Mo(110)–monoclinic HfO2(010)–Mo(110) junction with O added at an areal density of 5.6 nm⁻², Hf atom (bonded to 6 O at 2.04 to 2.23 Å; 2.1 Å from the defect's centre; 3.2 Å into the monoclinic HfO2(010) from the electrode's outer plane) at an O vacancy (4.4 Å into the monoclinic HfO2(010) from the electrode's outer plane) in a stack by PBEsol ΔSCF on r2SCAN geometries (remark: atoms' shifts narrowly missed their lab check; one small model of the interface; the oxide's binding energies are probably too high) => difference of the Hf 4f binding energy from that of gaseous HfF4 (the solid's counted from the Fermi level, and the gas's from the vacuum level) -9.29 eV
amorphous HfO2 film with TaN(001) top and bottom electrodes and 4.8 × 10¹⁴ cm⁻² of extra oxygen, Hf atom (bonded to 6 O at 2.06 to 2.36 Å and 1 N at 2.51 Å; 2.6 Å from the defect's centre; 2.9 Å into the amorphous HfO2 from the electrode's outer plane) at H on O's site (1.9 Å into the amorphous HfO2 from the electrode's outer plane) in a stack by PBEsol ΔSCF on r2SCAN geometries (remark: atoms' shifts narrowly missed their lab check; one small model of the interface; the stack has a lower, rebuilt form; includes a wider rearrangement of the stack; atoms move off their sites; the oxide's binding energies are probably too high) => difference of the Hf 4f binding energy from that of gaseous HfF4 (the solid's counted from the Fermi level, and the gas's from the vacuum level) -8.17 eV
Ti3AlC(001)/a-HfO2/Ti3AlC(001) stack, Hf atom (bonded to 5 O at 2.04 to 2.14 Å and 1 F at 2.28 Å; bonded to the added F; 2.9 Å into the amorphous HfO2 from the electrode's outer plane) at F on O's site (1.8 Å into the amorphous HfO2 from the electrode's outer plane) in a stack by r2SCAN ΔSCF (remark: atoms' shifts narrowly missed their lab check; one small model of the interface; the stack's own moments are left out; a final state screened by an electron from the metal, up to 1 eV under the poorly screened one; the oxide's binding energies are probably too high) => difference of the Hf 4f binding energy from that of gaseous HfF4 (the solid's counted from the Fermi level, and the gas's from the vacuum level) -8.12 eV
TiN(001)/m-HfO2(010)/TiN(001) stack, Hf atom (bonded to 6 O at 2.00 to 2.36 Å and 1 N at 2.64 Å; 2.5 Å from the defect's centre; 2.8 Å into the monoclinic HfO2(010) from the electrode's outer plane) at an O vacancy (4.4 Å into the monoclinic HfO2(010) from the electrode's outer plane) in a stack by r2SCAN ΔSCF (remark: atoms' shifts narrowly missed their lab check; one small model of the interface; the stack has a lower, rebuilt form; the oxide's binding energies are probably too high) => difference of the Hf 4f binding energy from that of gaseous HfF4 (the solid's counted from the Fermi level, and the gas's from the vacuum level) -8.53 eV
orthorhombic Hf0.5Zr0.5O2 between W(001) electrodes, Hf atom (bonded to 5 O at 2.05 to 2.27 Å and 1 H at 2.22 Å; bonded to the added H; 2.0 Å into the orthorhombic Hf0.5Zr0.5O2 from the electrode's outer plane that the polarization points towards) at interstitial H (1.4 Å outside the electrode's outer plane that the polarization points towards) in a stack by r2SCAN ΔSCF (remark: atoms' shifts narrowly missed their lab check; one small model of the interface; a final state screened by an electron from the metal, up to 1 eV under the poorly screened one; the oxide's binding energies are probably too high) => difference of the Hf 4f binding energy from that of gaseous HfF4 (the solid's counted from the Fermi level, and the gas's from the vacuum level) -9.45 eV